crystal & symmetry & system & theory & remark & result \\
\hline
the reaction Al(hfac)* → Al* + hfac* on Rh(211) & - & hfac: hexafluoroacetylacetonate & rev-vdW-DF2 & this method puts whole depositions too far uphill & reaction energy (each species adsorbed separately) 1.06 eV \\
*Ti(NH2)Br2 + *H → *Ti(NH2)Br + *HBr on the mixed N/Ti-terminated TiN(100) surface & - & - & optB88-vdW//rev-vdW-DF2 & the same calculation in rev-vdW-DF2 missed its lab check; the saddle is only one stage's, and another may be higher; freeing the products takes more than this barrier; DFT didn't follow the whole path; a reactant or product has no intact minimum & activation barrier from the separately adsorbed reactants 2.07 eV \\
the gas-phase reaction SiBrI3 → SiI3 + Br & - & - & ωB97M-V//PBE0-D3(BJ) & not checked against measurements & reaction enthalpy at 298 K 342.7 kJ/mol \\
low-density amorphous structure of InGaZnO4 at 5.53 grams per cubic centimetre & - & Ga atom (bonded to 4 O; 2.74 Å from the defect) at interstitial H (charge -1; as a hydroxyl; nearest metals Ga at 2.4 Å, In at 2.6 Å, In at 2.7 Å, Ga at 2.7 Å and Ga at 2.9 Å) & LAK on r2SCAN geometries & such values missed their lab check; a learned potential made the glass; metals trap two of the electrons, and in HSE06 such forms are almost never as stable as charge +1; the sign means little, as η is near 1 & quadrupole coupling C_Q of ⁷¹Ga 13.2 MHz \\
product complex (PC) for the ligand exchange TiBr4(g) + AlH3(g) → TiHBr3(g) + AlH2Br(g) & - & multiplicity: singlet & ωB97X-D3(BJ) & - & Al-Br distance (bond that the reaction forms) 2.25 Å; Al-Br Mayer bond order (bond that the reaction forms) 1.18 \\
Si(111), with one H on each top Si atom, then modified (added HCl: 5.2 per nm²) & - & recoil ejection of SiCl3 from the surface, kick along the outward normal to the group SiCl3 as a whole, which has 1 Si-Si bond to the surface and whose Si lies 1.72 Å below the highest atom, 1.15 nm² cell at 0 K, one trajectory after a recoil of 6.102 eV & r2SCAN molecular dynamics & - & magnetic moment within the SiCl3's atomic spheres (at 18.39 fs) 0.00 μB; magnetic moment within the SiCl3's atomic spheres (at 35.99 fs) 0.00 μB; magnetic moment within the SiCl3's atomic spheres (at 55.79 fs) 0.00 μB; magnetic moment within the SiCl3's atomic spheres (at 77.79 fs) 0.00 μB; magnetic moment within the SiCl3's atomic spheres (at 104.19 fs) 0.00 μB; magnetic moment within the SiCl3's atomic spheres (at 137.19 fs) 0.00 μB \\
MgCu4In & F-43m, #216 & monocrystalline, zero surface specularity, mean over crystallographic orientations & RPBE + a Boltzmann size-effect model & not checked against measurements; its bulk resistivity comes from a calculation that missed its lab check & square-wire resistivity at 295 K (5 nm wide) 27.5 μΩ cm; square-wire resistivity at 295 K (10 nm wide) 18.6 μΩ cm; square-wire resistivity at 295 K (20 nm wide) 14.0 μΩ cm; square-wire resistivity at 295 K (50 nm wide) 11.4 μΩ cm \\
HfF4(100) & - & reaction Hf(C2H5)4* → Hf vacancy + Hf(C2H5)4(g) at a top Hf atom (originally bonded to 6 F), 1.52 nm² cell & rev-vdW-DF2//r2SCAN+rVV10 & not checked against measurements & desorption energy of the etch product 0.75 eV \\
gaseous GeMe(OH) & - & name: hydroxo(methyl)germanium & ωB97M-V//ωB97X-D3(BJ) & - & Ge 4p share of the extra electron's orbital in the relaxed anion 87 %; O 2p share of the extra electron's orbital in the relaxed anion 7 %; root-mean-square radius of the extra electron's orbital in the relaxed anion 2.2 Å \\
bare Ru(0001) & - & dichlorodimethylsilane adsorbed, 1.01 nm² cell & transition-state theory on optB88-vdW//r2SCAN+rVV10 & not checked against measurements & Arrhenius activation energy of molecular desorption (250 °C) 0.63 eV; log10 of the rate constant of molecular desorption in s⁻¹ (150 °C) 8.7; log10 of the rate constant of molecular desorption in s⁻¹ (250 °C) 10.2; log10 of the rate constant of molecular desorption in s⁻¹ (350 °C) 11.2; log10 of the rate constant of molecular desorption in s⁻¹ (450 °C) 11.8 \\
monoclinic zirconia & - & hydrogen–magnesium defect pair (H_i–Mg_Zr), charge -1, C1 symmetry, local vibrational mode: the highest of 2, mainly a stretch of O-H & RPBE at r2SCAN's lattice & rough, as the stretch pulls hard on its neighbours & harmonic wavenumber 3117 cm-1 \\
amorphous Ga-Zn mixed oxide with a molar Ga-to-Zn ratio of 1:1 & - & Ga atom (bonded to 4 O; 3.80 Å from the defect) at interstitial H (charge +1; as a hydroxyl; nearest metals Ga at 2.4 Å, Ga at 2.4 Å, Ga at 2.9 Å, Ga at 3.1 Å and Ga at 3.7 Å) & LAK on r2SCAN geometries & such values missed their lab check; a learned potential made the glass & quadrupole coupling C_Q of ⁷¹Ga 11.9 MHz \\